tetragonal Ru5Ir4 in I4/mmm, no. 139; PET-OMat-S (machine-learned potential); bulk elastic modulus: 312 GPa
monoclinic Sn3Ag8 in C2/m, no. 12; SevenNet-0 (machine-learned potential); bulk elastic modulus: 68 GPa
hexagonal Al5C3N in P63mc, no. 186; PET-MAD-S 1.6+D3(BJ) (machine-learned potential); bulk elastic modulus: 159 GPa
CoAgRu6 in P2/m; SevenNet-l3i5 (machine-learned potential); bulk elastic modulus: 235 GPa
tetragonal GaAlIn2Pt12 in I4/mmm, no. 139; SevenNet-l3i5 (machine-learned potential); bulk elastic modulus: 212 GPa
tetragonal Y4CSn2 in I4/mmm, no. 139; GGA-PBEsol; bulk elastic modulus: 73 GPa
cubic PbPtTi in F-43m, no. 216; PET-OMAD-S (machine-learned potential); bulk elastic modulus: 134 GPa
hexagonal ZnLaMg2P3 in P63/mmc, no. 194; PET-OMAD-S+D3(BJ) (machine-learned potential); bulk elastic modulus: 69 GPa
trigonal PdRhSrO6 in P312, no. 149; PET-OMat-S (machine-learned potential); bulk elastic modulus: 91 GPa
rhombohedral Ga4Cd5Au in R-3m, no. 166; GGA-PBEsol; bulk elastic modulus: 62 GPa
Pd2AuIn in P4/mmm; WC; bulk elastic modulus: 165 GPa
monoclinic Al2CoSr in P21/m, no. 11; r²SCAN; bulk elastic modulus: 60 GPa
orthorhombic ZnAg9 in Pmmm, no. 47; GGA-PBEsol; bulk elastic modulus: 118 GPa
cubic PdRhTi6 in Pm-3, no. 200; GGA-PBEsol; bulk elastic modulus: 156 GPa
tetragonal AlHg2Cu5 in I4/mmm, no. 139; HSE; bulk elastic modulus: 108 GPa
orthorhombic Sc4S in Cmce, no. 64; SevenNet-0 (machine-learned potential); bulk elastic modulus: 73 GPa
monoclinic Ir2Co5 in C2/m, no. 12; PET-OMat-S (machine-learned potential); bulk elastic modulus: 85 GPa
orthorhombic AlAg2F5 in Immm, no. 71; GGA-PBEsol; bulk elastic modulus: 76 GPa
orthorhombic ZnMg2CdTe4 in Pmm2, no. 25; GGA-PBEsol; bulk elastic modulus: 41 GPa
tetragonal MgFeHf2 in P4/mmm, no. 123; GGA-PBEsol; bulk elastic modulus: 93 GPa
orthorhombic PtNiSe2 in Pnnm, no. 58; MACE-MPA-0 (machine-learned potential) (remark: doubtful: it relaxed to a cell whose proportions differ from the given one's by over 8%); bulk elastic modulus: 69 GPa
Fe3As in Pm-3n; SOGGA; bulk elastic modulus: 201 GPa
beta-cristobalite-type GeO2 in I-42d; GGA-PBEsol; bulk elastic modulus: 27 GPa; vs measured: GeO2 (amorphous): bulk modulus = 23.9 GPa
monoclinic Ge6SSe4Te in Cm, no. 8; PET-OMAD-S (machine-learned potential); bulk elastic modulus: 43 GPa